Calculated properties

| formula | symmetry | case | theory | lattice constant a [Å] | lattice constant c [Å] | mean distance from the doped site to its 7 nearest neighbours [Å] | change in volume per atom [%] |
|---|---|---|---|---|---|---|---|
| LaIr2CoAl4 | R-3m, no. 166 | Rh dopant on an Ir site, 1 in every 8 substituted | r2SCAN | 4.167 | 27.00 | 2.524 | -0.013 |